Calculated properties

inverse spinel NiGa2O4 (space group Imma) by r2SCAN+U → incompressibility 193 GPa
GeAs (space group P-3m1) by r2SCAN+D4 → incompressibility 32 GPa
BaInP2N5 (space group P212121) by r2SCAN+rVV10 → incompressibility 124 GPa
Ca2AlO4 (space group I4/mmm) by r²SCAN → incompressibility 144 GPa
CaDyLuTa2WN6 (space group C2221) by r²SCAN → incompressibility 264 GPa
Mg3Ga2Sb2TeSe2 (space group Imm2) by r2SCAN+rVV10 → incompressibility 48 GPa
Sr3Mg2CdZn3Sb6 (space group P3m1) by r²SCAN → incompressibility 44 GPa
ZnGa3Ge2Te2 (space group C2) by r2SCAN+rVV10 → incompressibility 54 GPa
Cs2CoSnO4 (space group I-4) by r2SCAN+U → incompressibility 54 GPa
Li2BeSiO4 (space group P21/c) by r²SCAN → incompressibility 115 GPa
Pt7VO16 (space group C2/m) by r2SCAN+U → incompressibility 239 GPa
CoCu6Ga3 (space group P4/mmm) by r²SCAN → incompressibility 152 GPa
TaNbMoB6 (space group P-6m2) by r²SCAN → incompressibility 300 GPa
Al5Nb3O12 (space group P-3c1) by r2SCAN+rVV10 → incompressibility 201 GPa
GaVO4 (space group Pa-3) by r²SCAN → incompressibility 17 GPa
LuYInSbO7 (space group Imma) by r²SCAN → incompressibility 181 GPa